r2SCAN+U run on Ni₂Cr₂Ge₂O₉ (space group P3̄c1) finished: maximum local moment m_max = 2.42 Bohr magnetons, magnetization = 0.16 T, energy by which FM order is favored over the best competing order = -49 meV per magnetic atom